Simulation summary

We ran ωB97M-V/SMD//B3LYP-D4 on the aqueous Ge(SiH₃)₃-OH + HF₂⁻ reaction (Ge–O cleavage, SiGe cluster model) (associative pathway, 3 additional explicit waters, etchant concentration 1 mol/L) (remark: this method missed its lab check; no saddle was found, so a constrained structure stands in for it) and found that its free energy of the second transition state (Ge–O bond breaking) relative to the isolated reactants at 25 °C is 29.0 kJ/mol.
We ran LC-ωPBE-D3(BJ)/SMD//B3LYP-D4 on H₃PO₄(aq) cleavage of the Si-O linkage in SiF₃-OAl(OH)₃⁻, a cluster representing Al silicate (associative pathway, 3 additional explicit waters, etchant concentration 1 mol/L) (remark: this method missed its lab check; in ωB97M-V/SMD it lies below a neighboring minimum, so is no barrier from that side; includes the metal's uptake of water; the metal may hold too few waters; forms with a further bridge, which can be much lower, were left out) and found that its free energy of the hydrogen-transfer transition state TS2 with respect to the isolated reactants at 25 °C is 3.3 kJ/mol.
We ran ωB97M-V/C-PCM//B3LYP-D4 on the aqueous cleavage of the Hf-N bond of Hf(NH2)3-NHHf(NH2)3 (a cluster model of a nitrogen-rich nitride of Hf) by HF2⁻ (3 additional explicit water molecules, 1 M etchant, pathway in which the metal first binds the incoming group) (remark: this method missed its lab check; includes the metal's uptake of water; the metal may hold too few waters; forms with a further bridge, which can be much lower, were left out) and found that its free energy of the hydrogen-transfer transition state TS2 with respect to the isolated reactants at 25 °C is -369.4 kJ/mol, its relative free energy of the bond-intact second intermediate bearing a new non-aqua ligand on the metal (25 °C, sum of isolated reactants set to zero) is -366.1 kJ/mol and its free energy of the Hf–F bond-forming transition state TS3 relative to the isolated reactants at 25 °C is -334.4 kJ/mol.
When Si–Si bond cleavage in the SiGeSn cluster model Si(SiH₃)(SnH₃)(OH)-SiH₃ by HF₂⁻ in aqueous solution (associative pathway, 3 additional explicit waters, etchant concentration 1 mol/L) is calculated with ωB97M-V/SMD//B3LYP-D4 (remark: this method missed its lab check; no saddle was found, so a constrained structure stands in for it), the Gibbs free energy ΔG at 25 °C of the second transition state, in which the Si–Si bond breaks, referenced to infinitely separated reactants is 68.3 kJ/mol.
We ran PBE0-D3(BJ)/SMD//B3LYP-D4 on the aqueous-phase oxidation of SiH(OH)₂-GeH₃ (a model cluster for SiGe) with H₂SO₅ at the Si-Ge bond (stepwise oxidation mechanism, with 3 additional explicit waters, etchant as a preformed complex at 1 M) (remark: this method missed its lab check; in ωB97M-V/SMD it lies below a neighboring minimum, so is no barrier from that side) and found that its free energy of the hydrogen-transfer transition state TS2 with respect to the isolated reactants at 25 °C is 38.2 kJ/mol.
When Ge–Ge bond cleavage by water in the Ge cluster model Ge(GeH₃)(OH)₂-GeH₃ in the aqueous phase (direct pathway with no adduct intermediate, in pure water, 2 extra water molecules treated explicitly) is calculated with ωB97M-V/SMD//B3LYP-D4 (remark: this method missed its lab check; in ωB97M-V/SMD it lies below a neighboring minimum, so is no barrier from that side), the free energy of the hydrogen-transfer transition state TS2 with respect to the isolated reactants at 25 °C is 125.7 kJ/mol.
When the aqueous cleavage of the Ti-N bond of Ti(NH2)3-NHTi(NH2)3 (a cluster model of a nitrogen-rich nitride of Ti) by HO2⁻ (keeping its O-O bond) (3 additional explicit water molecules, 1 M etchant, pathway in which the metal first binds the incoming group) is calculated with PBE0-D3(BJ)/SMD//B3LYP-D4 (remark: this method missed its lab check; in ωB97M-V/SMD it lies below a neighboring minimum, so is no barrier from that side; includes the metal's uptake of water; the metal may hold too few waters; forms with a further bridge, which can be much lower, were left out), the free energy of the hydrogen-transfer transition state TS2 with respect to the isolated reactants at 25 °C is -288.1 kJ/mol.
We ran ωB97M-V/C-PCM//B3LYP-D4 on aqueous-phase Sn–O bond scission by HF + H₃O⁺ in the SnO model cluster Sn(OH)-OSnOH (1 M pre-complexed etchant, +3 explicit H2O, new metal-ligand bond forms first) (remark: this method missed its lab check; no saddle was found, so a constrained structure stands in for it; includes the metal's uptake of water; the metal may hold too few waters; forms with a further bridge, which can be much lower, were left out) and found that its free energy of the second transition state (Sn–O bond breaking) relative to the isolated reactants at 25 °C is -137.2 kJ/mol.
When the aqueous SiH(GeH₃)(SiH₃)-GeH₃ + OH⁻ reaction (Si–Ge cleavage, SiGe cluster model) (associative pathway, 3 additional explicit waters, etchant concentration 1 mol/L) is calculated with LC-ωPBE-D3(BJ)/SMD//B3LYP-D4 (remark: this method missed its lab check; no saddle was found, so a constrained structure stands in for it), the free energy of the second transition state (Si–Ge bond breaking) relative to the isolated reactants at 25 °C is 44.1 kJ/mol.
We ran ωB97M-V/C-PCM//B3LYP-D4 on the aqueous cleavage of the Ge-H bond of GeH2(SiH3)-H (a cluster model of SiGe) by OH⁻ with N(CH3)4⁺ (3 further explicit waters, etchant at 1 mol/L, its parts already together, direct path with no adduct) (remark: this method missed its lab check; in ωB97M-V/SMD it lies below a neighboring minimum, so is no barrier from that side) and found that its free energy of the hydrogen-transfer transition state TS2 with respect to the isolated reactants at 25 °C is 95.6 kJ/mol.
When the aqueous cleavage of the Ga-P bond of Ga(OH)2(H2O)-PH2 (a cluster model of GaP) by H3PO4 (3 further explicit waters, etchant at 1 mol/L, a path on which the metal first binds the new group) is calculated with r²SCAN-D4/SMD//B3LYP-D4 (remark: this method missed its lab check; includes the metal's uptake of water; the metal may hold too few waters), the free energy of the hydrogen-transfer transition state TS2 with respect to the isolated reactants at 25 °C is 3.5 kJ/mol.
We ran ωB97M-V/C-PCM//B3LYP-D4 on the aqueous cleavage of the Si-O bond of Si(OSiH3)2(OH)-OH (a cluster model of SiO2) by HF (3 further explicit waters, etchant at 1 mol/L, associative path) (remark: this method missed its lab check) and found that its ΔG‡ of TS2 (3 H transfers) measured from the separated reactants at 25 °C is 57.6 kJ/mol and its relative Gibbs energy of intermediate 3 (adduct, 25 °C, separated reactants = 0) is 24.0 kJ/mol.